Relaxed structures from a DFT study of VC (Fm-3m); in tension along [100]

They can include metastable forms, forms that only their symmetry keeps from distorting, and reference structures, such as a clean host or a free molecule. Many lattices were held, and may come from another functional.

The crystal (VC), relaxed in r2SCAN with its tensile strain held at 1% and its other strains free:
{"group": "I4/mmm", "cell": {"a": 2.925, "c": 4.186}, "sites": [["C", "2b", 0, 0, 0.5], ["V", "2a", 0, 0, 0]]}

The crystal (VC), relaxed in r2SCAN with its tensile strain held at 2.5% and its other strains free:
{"group": "I4/mmm", "cell": {"a": 2.918, "c": 4.248}, "sites": [["C", "2b", 0, 0, 0.5], ["V", "2a", 0, 0, 0]]}

The crystal (VC), relaxed in r2SCAN with its tensile strain held at 5% and its other strains free:
{"group": "I4/mmm", "cell": {"a": 2.906, "c": 4.352}, "sites": [["C", "2b", 0, 0, 0.5], ["V", "2a", 0, 0, 0]]}

The crystal (VC), relaxed in r2SCAN with its tensile strain held at 7.5% and its other strains free:
{"group": "I4/mmm", "cell": {"a": 2.896, "c": 4.455}, "sites": [["C", "2b", 0, 0, 0.5], ["V", "2a", 0, 0, 0]]}

The crystal (VC), relaxed in r2SCAN with its tensile strain held at 10% and its other strains free:
{"group": "I4/mmm", "cell": {"a": 2.886, "c": 4.559}, "sites": [["C", "2b", 0, 0, 0.5], ["V", "2a", 0, 0, 0]]}

The crystal (VC), relaxed in r2SCAN with its tensile strain held at 12.5% and its other strains free:
{"group": "I4/mmm", "cell": {"a": 2.877, "c": 4.663}, "sites": [["C", "2b", 0, 0, 0.5], ["V", "2a", 0, 0, 0]]}

The crystal (VC), relaxed in r2SCAN with its tensile strain held at 15% and its other strains free:
{"group": "I4/mmm", "cell": {"a": 2.869, "c": 4.766}, "sites": [["C", "2b", 0, 0, 0.5], ["V", "2a", 0, 0, 0]]}

The crystal (VC), relaxed in r2SCAN with its tensile strain held at 20% and its other strains free:
{"group": "I4/mmm", "cell": {"a": 2.854, "c": 4.974}, "sites": [["C", "2b", 0, 0, 0.5], ["V", "2a", 0, 0, 0]]}

The crystal (VC), relaxed in r2SCAN with its tensile strain held at 22.5% and its other strains free:
{"group": "I4/mmm", "cell": {"a": 2.847, "c": 5.077}, "sites": [["C", "2b", 0, 0, 0.5], ["V", "2a", 0, 0, 0]]}

The crystal (VC), relaxed in r2SCAN with its tensile strain held at 17.5% and its other strains free:
{"group": "I4/mmm", "cell": {"a": 2.861, "c": 4.87}, "sites": [["C", "2b", 0, 0, 0.5], ["V", "2a", 0, 0, 0]]}

The crystal (VC), relaxed in PBEsol with its tensile strain held at 1% and its other strains free:
{"group": "I4/mmm", "cell": {"a": 2.907, "c": 4.159}, "sites": [["C", "2b", 0, 0, 0.5], ["V", "2a", 0, 0, 0]]}

The crystal (VC), relaxed in PBEsol with its tensile strain held at 2.5% and its other strains free:
{"group": "I4/mmm", "cell": {"a": 2.9, "c": 4.221}, "sites": [["C", "2b", 0, 0, 0.5], ["V", "2a", 0, 0, 0]]}

The crystal (VC), relaxed in PBEsol with its tensile strain held at 5% and its other strains free:
{"group": "I4/mmm", "cell": {"a": 2.889, "c": 4.324}, "sites": [["C", "2b", 0, 0, 0.5], ["V", "2a", 0, 0, 0]]}

The crystal (VC), relaxed in PBEsol with its tensile strain held at 7.5% and its other strains free:
{"group": "I4/mmm", "cell": {"a": 2.88, "c": 4.427}, "sites": [["C", "2b", 0, 0, 0.5], ["V", "2a", 0, 0, 0]]}

The crystal (VC), relaxed in PBEsol with its tensile strain held at 10% and its other strains free:
{"group": "I4/mmm", "cell": {"a": 2.871, "c": 4.53}, "sites": [["C", "2b", 0, 0, 0.5], ["V", "2a", 0, 0, 0]]}

The crystal (VC), relaxed in PBEsol with its tensile strain held at 12.5% and its other strains free:
{"group": "I4/mmm", "cell": {"a": 2.863, "c": 4.633}, "sites": [["C", "2b", 0, 0, 0.5], ["V", "2a", 0, 0, 0]]}

The crystal (VC), relaxed in PBEsol with its tensile strain held at 15% and its other strains free:
{"group": "I4/mmm", "cell": {"a": 2.855, "c": 4.736}, "sites": [["C", "2b", 0, 0, 0.5], ["V", "2a", 0, 0, 0]]}

The crystal (VC), relaxed in PBEsol with its tensile strain held at 20% and its other strains free:
{"group": "I4/mmm", "cell": {"a": 2.84, "c": 4.942}, "sites": [["C", "2b", 0, 0, 0.5], ["V", "2a", 0, 0, 0]]}

The crystal (VC), relaxed in PBEsol with its tensile strain held at 22.5% and its other strains free:
{"group": "I4/mmm", "cell": {"a": 2.834, "c": 5.045}, "sites": [["C", "2b", 0, 0, 0.5], ["V", "2a", 0, 0, 0]]}

The crystal (VC), relaxed in PBEsol with its tensile strain held at 17.5% and its other strains free:
{"group": "I4/mmm", "cell": {"a": 2.848, "c": 4.839}, "sites": [["C", "2b", 0, 0, 0.5], ["V", "2a", 0, 0, 0]]}

The crystal (VC), relaxed in RPBE with its tensile strain held at 1% and its other strains free:
{"group": "I4/mmm", "cell": {"a": 2.949, "c": 4.22}, "sites": [["C", "2b", 0, 0, 0.5], ["V", "2a", 0, 0, 0]]}

The crystal (VC), relaxed in RPBE with its tensile strain held at 2.5% and its other strains free:
{"group": "I4/mmm", "cell": {"a": 2.942, "c": 4.283}, "sites": [["C", "2b", 0, 0, 0.5], ["V", "2a", 0, 0, 0]]}

The crystal (VC), relaxed in RPBE with its tensile strain held at 5% and its other strains free:
{"group": "I4/mmm", "cell": {"a": 2.93, "c": 4.387}, "sites": [["C", "2b", 0, 0, 0.5], ["V", "2a", 0, 0, 0]]}

The crystal (VC), relaxed in RPBE with its tensile strain held at 7.5% and its other strains free:
{"group": "I4/mmm", "cell": {"a": 2.92, "c": 4.492}, "sites": [["C", "2b", 0, 0, 0.5], ["V", "2a", 0, 0, 0]]}

The crystal (VC), relaxed in RPBE with its tensile strain held at 10% and its other strains free:
{"group": "I4/mmm", "cell": {"a": 2.91, "c": 4.596}, "sites": [["C", "2b", 0, 0, 0.5], ["V", "2a", 0, 0, 0]]}

The crystal (VC), relaxed in RPBE with its tensile strain held at 12.5% and its other strains free:
{"group": "I4/mmm", "cell": {"a": 2.902, "c": 4.701}, "sites": [["C", "2b", 0, 0, 0.5], ["V", "2a", 0, 0, 0]]}

The crystal (VC), relaxed in RPBE with its tensile strain held at 15% and its other strains free:
{"group": "I4/mmm", "cell": {"a": 2.893, "c": 4.805}, "sites": [["C", "2b", 0, 0, 0.5], ["V", "2a", 0, 0, 0]]}

The crystal (VC), relaxed in RPBE with its tensile strain held at 20% and its other strains free:
{"group": "I4/mmm", "cell": {"a": 2.878, "c": 5.014}, "sites": [["C", "2b", 0, 0, 0.5], ["V", "2a", 0, 0, 0]]}

The crystal (VC), relaxed in RPBE with its tensile strain held at 22.5% and its other strains free:
{"group": "I4/mmm", "cell": {"a": 2.871, "c": 5.119}, "sites": [["C", "2b", 0, 0, 0.5], ["V", "2a", 0, 0, 0]]}

The crystal (VC), relaxed in RPBE with its tensile strain held at 17.5% and its other strains free:
{"group": "I4/mmm", "cell": {"a": 2.885, "c": 4.91}, "sites": [["C", "2b", 0, 0, 0.5], ["V", "2a", 0, 0, 0]]}
